monoclinic Ga$_4$Zn$_7$Ca$_3$ in #12 by r²SCAN => volume-normalised absorption cross-section of a small spherical particle in water over 400–700 nm 14 μm²/μm³, volume-normalised absorption cross-section of a small spherical particle in water over 700–1350 nm 3.7 μm²/μm³
cubic AuV$_3$C in #221 by r²SCAN => volume-normalised absorption cross-section of a small spherical particle in water over 400–700 nm 12 μm²/μm³, volume-normalised absorption cross-section of a small spherical particle in water over 700–1350 nm 3.5 μm²/μm³